* SnRaLiNaSe4 (I-4, no. 82): DD-r²SCANH calculated direct band gap 3.538 eV, median photon energy hν for optical transitions 7.007 eV
* Ga5NiMg (P4/mmm, no. 123): SevenNet-0 (machine-learned potential) mean atomic volume 17.0 Å³/atom
* ZrPtS4 (C2/m): rVV10 ΔHf -1.01 eV atom⁻¹
* MoPt (Pmma), +1% uniaxial strain along [100]: PBEsol density of states N(E) averaged over approximately EF ± 0.2 eV 0.742 states/eV per atom, average electron speed at the Fermi level 3.757 10⁵ m/s, ΔE vs. the undeformed cell 2.337 meV/atom, uniaxial stress (+ tensile, − compressive) 5.011 GPa
* Mo4CrSi3 (I4/mcm), -1% biaxial strain in the (100) plane: r²SCAN density of states N(E) averaged over approximately EF ± 0.4 eV 0.641 states/eV per atom, ΔE vs. the undeformed cell 4.114 meV/atom, mean in-plane stress σ∥ (positive = tensile) -4.751 GPa
* Pd2CeCaAs2 (Pmma, no. 51): PBEsol distance from palladium to the furthest atom in its first coordination sphere 2.495 angstrom
* ordered Pd2In0.5Ga2.5 (Cm, no. 8): PBEsol ΔHf -0.54 eV atom⁻¹
* Co2Si (P63/mmc, no. 194): WC density of states N(E) averaged over approximately EF ± 0.2 eV 0.837 states/eV per atom
* Mg6SrAs2 (P4/mmm, no. 123), at 3 GPa: PET-MAD-S 1.6 (machine-learned potential) mean atomic volume 21.9 Å³/atom
* Cu2Se3 (Immm, no. 71): AM05 mean atomic volume 19.3 Å³/atom
* Ni2RhW (I4/mmm, no. 139), -1% biaxial strain in the (100) plane: r²SCAN average electron speed at the Fermi level 3.440 10⁵ m/s, ΔE vs. the undeformed cell 2.444 meV/atom, mean in-plane stress σ∥ (positive = tensile) -3.227 GPa
* AlCr3N2 (P63/mmc, no. 194), on the lattice of Ti3AlN2: r²SCAN+rVV10 density of states N(E) averaged over approximately EF ± 0.4 eV 0.429 states/eV per atom, spin polarisation in the vicinity of the Fermi level 22.35 %, maximum atom-resolved spin moment 2.689 μB
* Heusler-type Mn3Si, -0.5% biaxial strain in the (001) plane: MACE-MPA-0 (machine-learned potential) ΔE vs. the undeformed cell 0.357 meV/atom, mean in-plane stress σ∥ (positive = tensile) -1.055 GPa
* AuCoLa2C (P4/mmm, no. 123): PBEsol ΔHf -0.44 eV atom⁻¹
* Ga2Ca2O5 (Ima2, no. 46), -1.2% uniaxial strain along [010]: PBEsol median photon energy hν for optical transitions 8.749 eV, ΔE vs. the undeformed cell 1.002 meV/atom, uniaxial stress (+ tensile, − compressive) -2.032 GPa
* AlCoRhMn (F-43m, no. 216): HSE06 compression modulus 138 GPa
* Co3N2 (I4/mmm, no. 139): PBEsol net magnetization 0.14 Bohr magnetons per atom
* Au4Mo (C2/m, no. 12): r²SCAN (remark: doubtful: it includes the strain energy of another functional's geometry) ΔHf 0.26 eV atom⁻¹
* TiAs2O6F2 (P-3m1, no. 164): rev-vdW-DF2 (remark: doubtful) harmonic mean of the directional hole effective masses 2.085 m₀
* PdPtCu2O4 (P2/m), -3% uniaxial strain along [001], other dimensions held: r²SCAN average nearest-neighbor distance ⟨dNN⟩ 1.923 angstrom, shortest Pt–neighbor distance in the first coordination shell 1.899 angstrom, distance from platinum to the furthest atom in its first coordination sphere 1.899 angstrom
* C18H8O4 (P21/c, no. 14): revTPSS CBM effective mass 2.18 m₀
* Ni5Rh4Ru (P3m1, no. 156), +1.5% biaxial strain in the (0001) plane: PBEsol net magnetization 0.37 Bohr magnetons per atom
* Al2Li3La (P6/mmm, no. 191), +0.5% uniaxial strain along [11-20]: PBEsol calculated bandgap energy 0.00 eV
* MnTeS2 (R-3m, no. 166), -1% biaxial strain in the (0001) plane: LDA mean atomic volume 18.3 Å³/atom
* TaLiO3 (Cmmm, no. 65): HSE06 calculated direct band gap 4.431 eV, harmonic mean of the directional hole effective masses 1.904 m₀; vs measured: TaLiO3 (R3c): smallest direct gap = 4.9 eV (298 K)
* FePd2Ni (P4/mmm, no. 123): r²SCAN density of states N(E) averaged over approximately EF ± 0.2 eV 0.624 states/eV per atom, spin polarisation in the vicinity of the Fermi level -60.89 %, GH 79.38 GPa, Young's modulus E in the Hill approximation 209.3 GPa, C11 265.1 GPa, C12 145.5 GPa
* PtNbS2Se2 (R3m, no. 160), at 3 GPa: mBEEF calculated bandgap energy 0.00 eV
* Ag8Ge (I4/mmm, no. 139): PBEsol mean atomic volume 16.7 Å³/atom
* Hf2CN4 (P-3m1, no. 164): PET-OMat-S+D3(BJ) (machine-learned potential) compression modulus 176 GPa
* Mn2Fe2CoNi3 (Fmmm): PET-OMat-S (machine-learned potential) (remark: doubtful: the cells may differ in a second way, such as a distortion that only some of them made, so their differences needn't come from the stated change) mean atomic volume 10.9 Å³/atom
* Co5Al4 (I4/mmm, no. 139), on the lattice of Fe4Co5: optB88-vdW density of states N(E) averaged over approximately EF ± 0.2 eV 1.047 states/eV per atom, maximum atom-resolved spin moment 0.943 μB
* MoTiSe4 (P2/m, no. 10): r²SCAN+rVV10 ΔHf -0.87 eV atom⁻¹